Q: What does HSE give for calcium silicon nitride (CaSiN2) in I-42d, no. 122 (remark: without LO-TO splitting)?
A: The maximum zone-center phonon frequency (no LO-TO splitting) is 937 cm^-1.

Task: estimate the PET-OMat-S (machine-learned potential) result for VPt2Ag in P4/mmm, no. 123.
Answer: average volume per atom 15.4 Å³ per atom